Computed values

According to ωB97X-D3(BJ), gaseous AlMe2(NH3) (name: amminedimethylaluminium) has a Hirshfeld charge on Al of 0.20 e, a Hirshfeld charge per methyl ligand of -0.25 e, a Hirshfeld fragment charge of the coordinated ammonia molecule of 0.29 e, a Hirshfeld spin density on Al of 0.78, a Hirshfeld spin population of each methyl group bound to the central atom of 0.08 and a spin population on the ammine ligand from Hirshfeld analysis of 0.07.
At the ωB97X-D3(BJ) level, gaseous AlFI⁺ (singlet, cation of: fluoroiodoaluminium) shows a Hirshfeld charge on Al of 0.98 e, a Hirshfeld charge on F of -0.21 e and a Hirshfeld charge on I of 0.23 e.
At the ωB97X-D3(BJ) level, gaseous AlMe(NMe2)2 (name: bis(dimethylamido)(methyl)aluminium) shows a Hirshfeld charge on Al of 0.57 e, a Hirshfeld fragment charge of the CH3 ligand of -0.18 e and a Hirshfeld partial charge on each N(CH3)2 ligand of -0.19 e.
At the ωB97X-D3(BJ) level, gaseous AlH(NMe2)2⁺ (doublet, cation of: bis(dimethylamido)hydridoaluminium) shows a Hirshfeld charge on Al of 0.64 e, a net Hirshfeld charge on the single-atom hydrogen ligand of the central aluminum of -0.11 e, a lowest net charge (Hirshfeld) on an individual dimethylamide ligand of -0.02 e, a most positive Hirshfeld (stockholder) charge on a coordinated N(CH₃)₂ group of 0.49 e, a Hirshfeld spin density on Al of 0.03 and an integrated spin density on the monoatomic H ligand of the central Al (Hirshfeld partitioning) of 0.00.
At the ωB97X-D3(BJ) level, gaseous Al(OH2)⁺ (singlet, cation of: aquaaluminium) shows a Hirshfeld charge on Al of 0.67 e and a Hirshfeld charge on the aqua ligand of 0.33 e.
According to ωB97X-D3(BJ), gaseous AlHCl⁺ (singlet, cation of: chlorohydridoaluminium) has a Hirshfeld charge on Al of 1.01 e, a Hirshfeld charge on H of -0.02 e and a Hirshfeld charge on Cl of 0.00 e.
At the ωB97X-D3(BJ) level, gaseous AlH2(NH2)⁺ (doublet, cation of: amidodihydridoaluminium) shows a Hirshfeld charge on Al of 0.77 e, a Hirshfeld charge q per single-atom H ligand on the central Al of -0.09 e, a Hirshfeld partial charge on the amido ligand of 0.40 e, a Hirshfeld spin density on Al of 0.04, an integrated spin density per monoatomic H ligand of the central Al (Hirshfeld partitioning) of 0.03 and a Hirshfeld spin population ρs(amido) of 0.90.
According to ωB97X-D3(BJ), gaseous AlH2(CF3) (name: dihydrido(trifluoromethyl)aluminium) has a Hirshfeld charge on Al of 0.56 e, a Hirshfeld partial charge on each hydrogen atom of -0.14 e and a Hirshfeld charge q(CF₃) of -0.27 e.